{"compound": "TiSi2-type Ge2Ti", "method": "r²SCAN", "calculated density [g/cm^3]": 6.76, "ΔE vs. competing phases [meV per atom]": 48, "atomization energy per atom [eV atom⁻¹]": 4.54, "N(E_F) [per eV per atom]": 0.33, "measured": "density = 6.69 g/cm³ (TiSi2 type, X-ray)"}
{"compound": "NpO6Sr3", "space_group": "R-3, No. 148", "method": "r²SCAN", "G-modulus [GPa]": 34, "modulus of elasticity in tension [GPa]": 92}
{"compound": "Sr2Ag2NiO2Se2", "space_group": "I4/mmm", "system": "temperature: 300", "method": "HSE", "remark": "without scattering by spins", "maximum directional lattice thermal conductivity κ_lat at T = 300 K (BTE with HSE06 force constants) [W/(m·K)]": 1.58, "directionally averaged lattice thermal conductivity κ_L of the isotopically pure crystal at 300 K from the HSE06 phonon BTE [W/(m·K)]": 1.22, "phonon thermal conductivity along a at 300 K from the BTE with HSE06 force constants [W/(m·K)]": 1.58, "κ_lat along the b axis at 300 K from the phonon Boltzmann equation in HSE06 [W/(m·K)]": 1.58, "lattice thermal conductivity along the c axis at 300 K (BTE, HSE06) [W/(m·K)]": 0.50}
{"compound": "BaBe2Si2O7", "space_group": "Pmn21", "method": "Boltzmann equation in r²SCAN", "wave-like tunneling fraction of the lattice thermal conductivity at 300 K from the Boltzmann transport equation with r2SCAN [%]": 6.00, "average frequency-normalised phonon linewidth at 300 K (Boltzmann transport, r2SCAN) [%]": 1.10, "lattice thermal conductivity (κ_xx + κ_yy + κ_zz)/3 at 300 K (r2SCAN, BTE) [W/(m·K)]": 5.80, "r2SCAN orientationally averaged lattice thermal conductivity κ_lat for 20 nm grains at 300 K [W/(m·K)]": 2.9}